{"formula": "a-SiO₂ (normal density, bond-switching model)", "case": "reaction Si-O + HCl → Si-Cl + H-O of one molecule with one Si-O bond, reactant complex, one 1.63 Å Si–O bond chosen for a low-energy product, attacked Si bonded to 4 O, leaving O bonded to 2 Si at 130° to the reacting bond", "xc": "r²SCAN+rVV10", "remark": "the glass is a bond-switching model", "net Bader charge of the silicon atom under attack [e]": 3.26, "Bader charge on the leaving O atom [e]": -1.64, "AIM charge on the chlorine atom from the reactant molecule [e]": -0.38, "Bader charge on the transferred H atom [e]": 0.37}
{"formula": "step Ir(acac)(CO)₂* → Ir(CO)₂* + acac* on an Ir(111) slab carrying 5.6 preadsorbed NH per nm²", "case": "1.61 nm² cell, acac: acetylacetonate", "xc": "harmonic transition-state theory on r²SCAN+rVV10//rev-vdW-DF2", "remark": "the same calculation in rev-vdW-DF2 missed its lab check on clean surfaces' barriers; the layer has a lower arrangement that the search missed; the barrier may be far too high, as the path may not begin at the reactant's lowest pose; the layer rearranges into a higher form than its reference, and a lower one may exist; the search may have missed a lower arrangement of the layer; DFT didn't follow the whole path; may be too fast, as any rise to the separated fragments isn't counted", "log₁₀ of the forward rate constant kf (s⁻¹) at 200 °C": -5.5, "log₁₀ of the forward rate constant kf (s⁻¹) at 300 °C": -2.2, "log₁₀ of the forward rate constant kf (s⁻¹) at 400 °C": 0.2, "log10 of the unblocked reaction probability per gas-surface encounter at 300 °C (no blocking by the layer)": 0.0}